DFT results

Crystal & Symmetry & Case & Theory & Result & experiment \\
\hline
NbWAlCu & Pmm2 & - & HISS & computed band-gap energy 0.00 eV & - \\
Nb4GaSi & I422 & - & MACE-MPA-0 (machine-learned potential) & C44 115.7 GPa; Poisson's ratio (Hill) 0.313; vL (polycrystal) 6.713 km s⁻¹; S-wave velocity of the polycrystalline material 3.501 km s⁻¹; Debye temperature from elastic wave velocities 455.4 K & - \\
LiBaP & P-6m2 & - & HSE06@PBE & computed lowest direct bandgap 1.366 eV & - \\
SrO & P63/mmc & - & PET-OMAD-S (machine-learned potential) & C44 42.68 GPa; Poisson's ratio (Hill) 0.350 & SrO (Fm-3m): Poisson's ratio = 0.21 \\
Be2CdZn2Se5 & R3m & - & SevenNet-l3i5 (machine-learned potential) & bulk modulus B0 57 GPa & - \\
CuSnBi & P63mc & at 4 GPa & WC & mean atomic volume 22.6 Å^3/atom & - \\
ordered Cd0.25Hg0.5Zn0.25Te0.5S0.5 & Cm & - & DFT (r2SCAN) & density ρ 6.530 g/cm^3; average distance from each atom to its closest neighbor 2.540 Å; unit-cell edge length a 14.49 Å; unit-cell edge length b 4.300 Å; c-axis lattice parameter 7.458 Å; β angle of the conventional unit cell 100.6 deg & - \\
CdIn2Te2Se2 & C2 & - & PET-OMAD-S (machine-learned potential) & shear modulus (VRH average) 14.76 GPa; VRH Young's modulus 37.38 GPa; largest normal-mode wavenumber at the simulation cell's Brillouin-zone center 196.0 1/cm; Poisson's ratio (Hill) 0.266; vL (polycrystal) 2.852 km s⁻¹; S-wave velocity of the polycrystalline material 1.610 km s⁻¹ & - \\